Calculated properties

With r2SCAN meta-GGA, we obtain for Al$_2$WN$_4$ in No. 122 an elastic shear modulus of 82 GPa and a Young's modulus (Y) of 214 GPa.

With r2SCAN meta-GGA, we obtain for Ga$_2$AlN$_3$ in No. 44 a BTE-calculated LTC along the a axis at 300 K using r2SCAN of 149.86 W m-1 K-1, a lattice thermal conductivity along the b axis at 300 K (BTE, r2SCAN) of 114.26 W m-1 K-1, a κ$_L$ along c at 300 K (r2SCAN-BTE) of 116.96 W m-1 K-1, a Λ$_{50}$ at 300 K (phonon BTE, r2SCAN) of 376.7 nm, a κ$_L$ (avg., isotopically pure, 300 K, r2SCAN-BTE) of 137.05 W m-1 K-1 and a fractional four-phonon contribution to the inverse lifetime of heat-carrying phonons at 300 K from Boltzmann transport theory at the r2SCAN level of 2.5 %.

Calculations on Li$_2$Sn$_2$Te$_3$ in No. 166 with HSE06 hybrid DFT yield a theoretical smallest direct band-gap energy E$_g$,dir of 0.99 eV.

With HSE06 hybrid DFT, we obtain for K5Cu7O6 in Immm a theoretical bandgap energy of 2.29 eV.

Calculations on Pt$_2$InBi in No. 187 with Meep, on r2SCAN+rVV10 yield an extinction ratio of the wire-grid polariser at a wavelength of 193 nm of 15.2 dB and a wire-grid transmission for the passed polarisation at 193 nm of 27 %.

Calculations on gadolinium oxide in No. 2 with r2SCAN meta-GGA yield an elastic shear modulus of 56 GPa and a Young's modulus (Y) of 148 GPa. In experiments on Gd2O3 (monoclinic, C2/m), the shear modulus is 58 GPa (polycrystal, 293 K, zero porosity, read from graph). In experiments on Gd2O3 (phase not stated), the Young's modulus is 124 GPa (ceramic, containing about 2% Tb, sintered at 1500 C).

With phonons at Γ and the response to a field (r2SCAN), we obtain for HgAs$_2$ in No. 164 a relative permittivity ε$_r$ (static, AMSET input) of 11.1 and a polar phonon effective energy ħω_eff of 3 meV.

Calculations on BaSnGeSbAs in No. 160 with r2SCAN's bands fitted to HSE06's (with spin-orbit coupling) yield a HSE06 band gap of the underlying bands, including spin–orbit coupling of 0.06 eV.

With r2SCAN+rVV10, we obtain for Y$_4$C$_3$ in No. 220 a density of 5.38 g/cm3, an energy above the lowest-energy combination of other phases of 41 meV/atom and an E$_{coh}$ per atom of 6.20 eV/atom.

With r2SCAN meta-GGA, we obtain for SrPbTiSnS$_6$ in No. 11 a density of 4.83 g/cm3, an energy above the lowest-energy combination of other phases of 18 meV/atom and an E$_{coh}$ per atom of 4.25 eV/atom.

With r2SCAN meta-GGA, we obtain for Pb$_5$Bi$_4$Sn$_2$Te$_{13}$ in No. 2 a heat of formation of -0.34 eV/atom.

Calculations on HgBe$_4$Te$_5$ in No. 119 with r2SCAN meta-GGA yield a bulk elastic modulus of 55 GPa.